Formula; Symmetry; Case; Functional; Remark; Cleavage energy Ecl [J/m^2]
monoclinic GaTe; C2/m; sheet, 2 layers; SevenNet-l3i5+D3(BJ) (machine-learned potential); -; 0.3
Ga2SSe; P-3m1, trigonal; nanosheet, layer count 1; PBE+D3(BJ); -; 0.3
rhombohedral graphite (C); R-3m; sheet, 1 layer; LDA; -; 0.2
1T-TiSe2; P-3m1; sheet, 5 layers; PBE+D3(BJ); -; 0.6
BiSbTe3; P2/m, monoclinic; nanosheet, layer count 1; LDA; doubtful: differences from other cells or methods may come from unequal k-meshes, smearings or other settings; 0.4
AsCl2PTi2; Pm, monoclinic; nanosheet, number of layers: 2; PET-MAD-S 1.6+D3(BJ) (machine-learned potential); -; 0.5
InTe; P-6m2, hexagonal; nanosheet, layer count 1; MACE-MPA-0+D3(BJ) (machine-learned potential); -; 0.3
rhombohedral In2S4Zn; R3m, rhombohedral; nanosheet, number of layers: 2; PET-MAD-S 1.6+D3(BJ) (machine-learned potential); -; 0.6